Simulation summary

formula & space group & method & remark & result \\
\hline
B$_3$AlSb$_4$ & Amm2, No. 38 & r2SCAN+SOC & doubtful: the gap is so narrow that the bands may be crossed or inverted & calculated minimum vertical band gap 0.142 eV \\
Rb$_2$NbSeCl$_5$ & I4mm, No. 107 & DFT (PBEsol) & - & absorption edge at α = 10 μm⁻¹ 2.117 eV; optical reflectance for 589 nm light 24.07 %; RI at 589 nm 2.845; extinction coefficient at 589 nm 0.452; RI at 193 nm 1.805; extinction coefficient at 193 nm 0.602 \\
Pb$_7$Sn$_2$ & P$\bar{3}$1m, No. 162 & r2SCAN-L & doubtful: it includes the strain energy of another functional's geometry & E$_f$ 0.03 eV atom⁻¹ \\
TiCo$_7$ & Fm$\bar{3}$m, No. 225 & PET-OMat-S (machine-learned potential) & - & mean atomic volume 11.2 Å³ per atom \\